tetragonal sodium niobium oxide in P4/mbm / DFT (r2SCAN) / formation energy relative to the convex hull 15 meV/atom / cohesive energy (E$_{coh}$) 5.93 eV per atom / calculated density 4.58 g/cm3 [measured: NaNbO3 (orthorhombic, Pbcm): density 4.55 g/cm³]
MgMnP$_{2}$O$_{7}$ in P-1 / r²SCAN+U / bulk modulus 121 GPa
Ni$_{8}$Ge$_{2}$As in Immm / DFT (r2SCAN) / zz component of the Ge electric-field-gradient tensor in its principal axis system 0.20 ×10²¹ V/m² / quadrupole asymmetry parameter for germanium 0.34 / absolute value of the nuclear quadrupole coupling constant of germanium 0.963 MHz / frequency of the uppermost Ge NQR line 0.159 MHz / zz component of the As electric-field-gradient tensor in its principal axis system -3.73 ×10²¹ V/m² / quadrupole asymmetry parameter for arsenic 0.15
C10H6CrO5 in P-1 / r²SCAN+rVV10 / occupation n_2p per O atom 4.5 / band center ε_2p − E$_{VBM}$ of occupied O states -5.54 eV